Calculated properties

Q: What does r2SCAN+rVV10 give for polar orthorhombic (Pca21) ZrO2 with Sr on 6.25% of the cation sites and compensating vacancies on 3.12% of the O sites ((111) film at -2% biaxial strain, one quasi-random Zr30Sr2O62 cell, uniform polarization reversal with oxygen crossing the cation planes, through Pbcm) (remark: not checked against measurements)?
A: The energy barrier for polarization reversal is 106.3 meV per formula unit, the E_reversed − E_initial (dopants fixed in place) is 0.7 meV per formula unit, the switched charge density along c divided by two (Ps) is 62.4 μC/cm2 and the out-of-plane spontaneous polarization is 37.2 μC/cm2.

Q: What does r2SCAN on r2SCAN+rVV10 geometries give for an F atom (bonded to Mo; one of 3 alike) of intact adsorbed MoF6 on bare hexagonal La2O3(0001) (coverage 0.83 per nm²) (remark: partly dissociated, with a bond stretched by over 18%; at best metastable, as a reacted form is lower; a bond of the surface opens)?
A: The Bader charge on F in the ground state is -0.55 e and the range of initial-state F 1s core-level shifts among like atoms (max − min) is 0.13 eV.

Q: What does LAK on r2SCAN geometries give for a Ga atom (bonded to 5 O; 3.86 Å from the defect) at an O vacancy holding two H (charge 0; as two H on metals; the missing O was bonded to 3 Ga; nearest metals Ga at 1.9 Å, Ga at 1.9 Å, Ga at 2.1 Å, Ga at 3.1 Å and Ga at 3.6 Å) in amorphous In-Ga oxide (In:Ga = 1:5) (remark: such values missed their lab check; a learned potential made the glass)?
A: The C_Q (e²qQ/h) of ⁷¹Ga is -16.6 MHz.

Task: estimate the DFT-r2SCAN result for an O vacancy with added H and OH near the interface of HfO2/SiO2 on Si(001) (0.1 Å into the amorphous SiO2 from interface 1, the upper (001) face of Si against SiO2) (remark: one site in one model; a lower structure may be missing; not checked against measurements).
Answer: passivation energy relative to molecular H2 and O2, EF at Si mid-gap, negative when exothermic -3.40 eV and passivation reaction energy (negative if exothermic) from H2O (Fermi level at mid-gap of Si) -0.92 eV

Task: estimate the r2SCAN+rVV10 result for the reaction Mg(C5H5)2(g) → MgC5H5* + C5H5* (dissociative adsorption; MgC5H5 goes to the N atom and C5H5 to the In atom) at two top atoms that face each other across a trough (bare In and bare N) on clean InN(11-20) (1.40 nm² cell) (remark: the saddle may be that of another motion).
Answer: difference in zero-point energy between the transition state and the adsorbed state -0.05 eV and zero-point energy correction to the transition-state energy relative to the separated reactants -0.05 eV

Q: What does DFT-r2SCAN give for diffusion of the pair of substitutional Ru and a vacancy on Ni sites along the Σ3 (111)[1-10] symmetric tilt grain boundary in CsCl-type NiAl (remark: not checked against measurements; a lower path may exist)?
A: The barrier height for diffusive migration along [1-10] is 3.26 eV, the barrier height for diffusive migration along [11-2] is 3.26 eV, the minimum migration barrier over directions, relative to the bulk value is -0.27 eV and the migration barrier in the easiest direction minus the bulk's, plus the segregation energy is -0.62 eV.

Q: What does DFT-r2SCAN give for a free-standing [110] nanowire (d = 0.65 nm) of tetragonal diplatinum silicide [No. 139] (periodic Pt8Si4 cell of 12 atoms, current parallel to the wire at 300 K, weighted by atomic-sphere projections) (remark: partly reconstructed from the ideal cut; gapped, so only thermal carriers conduct and the value is very unsure)?
A: The ballistic conductance fraction at undercoordinated sites is 97.0 %.

Task: estimate the CCSD(T)//ωB97X-D3(BJ) result for the gas-phase dissociative electron attachment e⁻ + La(NH2)(OEt)2 → La(OEt)2⁻ + NH2 (remark: not checked against measurements).
Answer: reaction threshold energy from thermochemistry at 0 K 3.02 eV

Task: estimate the rev-vdW-DF2 result for the band of the O-H stretch of weakly hydrogen-bonded OH bonded to Si (the lower in wavenumber of 2 such; 3 modes per cell) at the reacting site before the step O-H* + Hf(OiPr)4 → O-Hf(OiPr)3* + iPrOH on SiO2(101) (α-cristobalite, 4.9 single silanols/nm²) (supercell cross-section 1.6 nm²) (remark: not checked against measurements).
Answer: integrated IR absorption intensity per cell, polarised along the surface normal 50 km/mol

Q: What does r2SCAN+rVV10 give for an unsupported 6-cation-layer Hf0.5Zr0.5O2 (100) slab cleaved from the antipolar Pbca phase (orientation referred to a 10.0 Å × 5.2 Å × 5.1 Å cell, cation planes alternately Hf and Zr, peroxide formed by adding 2 O per 27 Å² to each face) (remark: not checked against measurements)?
A: The mean d(M–O_4c) at the surface is 2.18 Å, the average Bader charge of 4-fold coordinated surface O is -1.34 e, the mean bond length of peroxide O bound to 1 cation (at the surface) is 1.96 Å, the mean Bader charge of peroxide O bound to 1 cation (at the surface) is -0.59 e, the mean bond length of peroxo O with 2 cation neighbors at the surface is 2.14 Å and the mean Bader charge on surface peroxide O with 2 cation neighbors is -0.65 e.

Task: estimate the r2SCAN+rVV10 result for a RuAl/Hf0.5Zr0.5O2/RuAl capacitor (polar Pca2_1 (001) film, (110) electrodes, short-circuited) (8 cation planes thick, ordered alloy, CsCl-type RuAl strained to fit the film, abrupt single-domain model, polarization counted from cubic fluorite, with 1/2 O removed for each outermost cation at its top interface, polarized toward the top interface, at the interface that the polarization points toward) (remark: not checked against measurements; the film reconstructed here).
Answer: interplanar distance from the film's interfacial cation layer to the nearest electrode plane 2.37 Å, Δz_buckling (first electrode layer) 0.47 Å, areal Bader charge density of the nearer half of the electrode -3.62 e/nm², mean QTAIM charge of the outermost O atoms in the film -1.34 e and height of the film's outermost O atom relative to its last cation plane 0.68 Å

Q: What does ωB97M-V//r2SCAN+rVV10 give for PH3 adsorbed on 4H-SiC(000-1), with one H on each top C atom (coverage 1.02 per nm², intact) (remark: not checked against measurements)?
A: The binding energy to the surface (negative if bound) is -0.19 eV.

Q: What does ωB97M-V/SMD//B3LYP-D4 with 12 explicit outer waters give for the aqueous-phase equilibrium with reactants [VO2(C3H4O4)(H2O)3]⁺ + C3H4O4 and products [VO(C3H3O4)(C3H4O4)(OH)]⁺ + 3 H2O (ligand, in any protonation state: malonate) (remark: not checked against measurements, and ωB97M-V/SMD's mean absolute error on binding constants is 2.5 log units; a species often fell apart among outer waters)?
A: The logarithm of the equilibrium constant (log_10 K) at 25 °C is 0.9 and the standard Gibbs free energy change for the reaction at 25 °C is -5.0 kJ mol⁻¹.

Q: What does HISS give for a substitutional Ag impurity at the Ga site (AgGa) in zincblende gallium arsenide [No. 216] (μ_tot(q = -1) = 1 μB, μ_tot(q = -2) = 0 μB) (remark: such values missed their lab check)?
A: The E_rel (q = -1, from the q = -2 geometry) is 0.13 eV, the electron–phonon coupling strength (Huang–Rhys factor) in charge state -1, from the geometry of charge state -2 is 8.2, the ħω_eff, charge state q = -1, along the -1/-2 configuration coordinate is 14 meV, the E_rel (q = -2, from the q = -1 geometry) is 0.14 eV, the electron–phonon coupling strength (Huang–Rhys factor) in charge state -2, from the geometry of charge state -1 is 8.6 and the ħω_eff, charge state q = -2, along the -1/-2 configuration coordinate is 15 meV.

Task: estimate the LAK on r2SCAN geometries result for an O atom (bonded to 4 In at 2.11 to 2.25 Å) in a-In2O3 (pristine structure from quench run 6) (remark: such values missed their lab check; a learned potential made the glass).
Answer: C_Q(¹⁷O) 1.97 MHz

Task: estimate the DFT-PBEsol result for the C11b MoSi2(110) / 1 atomic plane of rock-salt TiN(001) / C11b MoSi2(110) junction (layers given from bottom to top, coincidence supercell of 6:12:6 surface cells, strain ≤ 2.5%, close-packed directions rotated by 3° then 3° from one crystal to the next) (remark: the same calculation in r2SCAN missed its lab check; an idealized interface; a layer is distorted or partly rebuilt).
Answer: adhesion work of the lower MoSi2–TiN interface 2.19 J/m²

Task: estimate the DD-r2SCAN result for a substitutional Si impurity at the P site (SiP) in zincblende gallium phosphide (lowest-energy structure taken separately for each charge) (remark: not checked against measurements).
Answer: acceptor level (0/-1) above Ev 0.21 eV, pressure coefficient of the (0/-1) charge transition level with respect to the valence band edge -2 meV/GPa and d[EC − ε(0/-1)]/dP -16 meV/GPa
Experiment gives GaP (zincblende, F-43m) a defect level above the valence band of 0.21 eV (for Si, acceptor, P site).

Q: What does r2SCAN molecular dynamics give for one impact of a neutral 50 eV Ar atom on Si(100)-(2×1), with one F on each dimer atom (incident along the normal, on a line that passes 1.28 Å from F 1.5 Å above the top and 1.26 Å from Si at the top, slab at 0 K, depths below the host's highest atom, negative above it) (remark: one trajectory, not a mean)?
A: The depth coordinate of the projectile at time 330 fs is -3.65 Å.

Q: What does PBEsol ΔSCF on r2SCAN+rVV10 geometries give for a Ga atom (bonded to 3 Cl, and to O of the surface) of intact adsorbed GaCl3 on OH-terminated m-HfO2(-111) (terminal OH: 2.3 nm⁻², bridging OH: 2.3 nm⁻²) (adsorption density 0.76 nm⁻²) (remark: its lab check passed, but had no case like this; its calibration, in a metal, may not carry over)?
A: The BE(Ga 2p3/2) relative to E_vac of the surface prior to adsorption (single-line experimental calibration) is 1123.33 eV.

Task: estimate the HSE06-D3(BJ) on r2SCAN+rVV10 geometries result for an antiparallel bilayer of CdI2-type CaBr2 in AbC CbA stacking (sites lettered from the bottom, anions in capitals) (remark: not checked against measurements; sensitive to the layer spacing, which this method didn't relax).
Answer: energy measured from that of the AbC AcB stacking sequence 92.87 meV per unit cell

Q: What does optB88-vdW//rev-vdW-DF2 give for the reaction Ir(acac)3(g) + 3 chd(g) → Ir(s) + 7/2 C6H6(g) + 6 CH3CHO(g) (acac: acetylacetonate, chd: 1,3-cyclohexadiene) (remark: this method missed its lab check, putting depositions too far uphill)?
A: The E_elec(products) − E_elec(reactants) is 0.72 eV, the reaction free energy ΔG(T = 200 °C, pi = 1 bar for each gas) is -4.26 eV, the reaction free energy ΔG(T = 300 °C, pi = 1 bar for each gas) is -5.18 eV and the reaction free energy ΔG(T = 400 °C, pi = 1 bar for each gas) is -6.10 eV.

Q: What does r2SCAN-D4/SMD//B3LYP-D4 give for the aqueous cleavage of the Si-N bond of SiF2-NH in the ring SiF2NH(SiH2NH)3 (a cluster model of silicon nitride) by water (helped by H3PO4) (3 further explicit waters, etchant at 1 mol/L, associative path) (remark: this method missed its lab check)?
A: The Gibbs free energy of the reactant complex relative to the separated reactants at 25 °C is 19.1 kJ mol⁻¹, the free energy of the Si–O bond-forming transition state TS1 relative to the isolated reactants at 25 °C is 29.0 kJ mol⁻¹, the G(first intermediate, adduct) − G(separated reactants) at 25 °C is 22.0 kJ mol⁻¹, the relative free energy of the second transition structure (H transfer) at 25 °C, with the sum of the isolated reactants set to zero is 22.5 kJ mol⁻¹, the G(INT2, adduct) − G(separated reactants) at 25 °C is 8.9 kJ mol⁻¹ and the Gibbs free energy of TS3 (Si-O bond formation) relative to the separated reactants at 25 °C is 38.4 kJ mol⁻¹.

Task: estimate the PBEsol ΔSCF on r2SCAN+rVV10 geometries result for a surface Zr atom (bonded to 8 O; 1.9 Å below the adsorbate-free surface's top heavy atom) beside intact adsorbed Si(nPr)(OMe)3 on hydroxylated m-ZrO2(-111) slab with 4.5 bridge-bonded OH per nm² of surface (adsorption density 0.75 nm⁻²) (remark: its lab check passed, but had no case like this; a bond of the surface opens; less sure for a transition metal in a compound).
Answer: binding energy offset of the zirconium 3d5/2 photoemission peak from the substrate's own peak 0.19 eV

Q: What does r2SCAN+rVV10//rev-vdW-DF2 give for the reaction C2H4* → 2 CH2* on Si-terminated PtSi(011) (axes b < a < c) precovered with 15.8 Si per nm² (cell cross-section 1.58 nm^2) (remark: not checked against measurements; the surface itself rearranges; the layer rearranges into a higher form than its reference, and a lower one may exist; the search may have missed a lower arrangement of the layer)?
A: The energy change of the surface reaction, each species adsorbed on its own is -0.01 eV.

Task: estimate the r2SCAN on HSE06 geometries result for C on Al's site next to Zn on Al's site in alpha-Al2O3 [R-3c] (charge +1, spin 1/2, about C1 symmetry, nucleus: Al with 6 O at 1.83 to 1.99 Å, 1.83 Å from the atom with the most spin) (remark: the isotropic part lacks core polarization).
Answer: ²⁷Al Fermi contact coupling A_iso -22.9 MHz and ²⁷Al anisotropic hyperfine constant b (A∥ = a + 2b) 0.94 MHz

Q: What does RPBE give for tetragonal titanium aluminide [No. 123] (L1_0, shear on (111) along [1-10] with the remaining stress components relaxed to zero) (remark: not checked against measurements)?
A: The γ_eng at τ_peak is 21 %.

Task: estimate the PBEsol (partly with r2SCAN force constants) + T-matrix result for a substitutional Pt impurity at the Ge site (PtGe) in zincblende Ge0.5Si0.5 (modeled as ordered, uncharged defect) (remark: not checked against measurements; rough, as its electronic state depends on the k-points; the real, disordered material conducts heat much less well; rough, as an atom is too loosely held to be harmonic; the force constants are rough).
Answer: lowest resonance frequency in phonon scattering from the phase shifts, including broad resonances 0.66 THz

Task: estimate the rev-vdW-DF2 on r2SCAN+rVV10 geometries result for one Re atom on free-standing monolayer 1H-MoTe2 with O in place of one Te of the upper face (remark: not checked against measurements; leaving the opening costs more).
Answer: penetration barrier from above, relative to the landing site 1.14 eV and Ea for penetration of the sheet from below, from the landing site 0.13 eV

Task: estimate the DFT-r2SCAN result for an O atom (neighbours Ga at 1.82 Å (which has 4 O), Ga at 1.83 Å (4 O), In at 2.32 Å (5 O); 3.37 Å from the defect) at an O vacancy holding one H (charge +1; as H on metal; the missing O was bonded to 1 In and 2 Ga; nearest metals Ga at 1.9 Å, In at 2.2 Å, Ga at 2.3 Å, Ga at 3.1 Å and Ga at 3.7 Å) in amorphous In-Ga-O with In:Ga = 1:2 (remark: such values missed their lab check; a learned potential made the glass).
Answer: C_Q(¹⁷O) 4.89 MHz and electric field gradient asymmetry parameter 0.39

Task: estimate the DFT-HSE06 result for C on Ga's site with added H near the interface of Al2O3 on GaN(0001) (at a depth of 3.3 Å in GaN, measured from interface 1 between its Ga face (0001) and Al2O3) (remark: one site in one model; includes a wider rearrangement of the stack; an unsure charge correction; the passivant doesn't stay bonded at the defect; not checked against measurements).
Answer: hydrogen binding energy relative to the interstitial 5.1 Å inside GaN, with the Fermi level at the valence band maximum of GaN (positive if bound) 0.00 eV

Task: estimate the rev-vdW-DF2 result for atomic H adsorbed on ferromagnetic Ni(100) (1.8 H/nm², most stable site).
Answer: H z-coordinate relative to the top atoms of the clean slab (positive towards vacuum) 0.64 Å, H–Ni NN distance 1.84 Å, Bader effective charge of H -0.22 e and magnetic moment change of the slab -0.4 Bohr magnetons

Task: estimate the ωB97X-D3(BJ) result for gaseous SbMe2(OSiMe3) (name: dimethyl(trimethylsiloxo)antimony).
Answer: zero-point energy 5.139 eV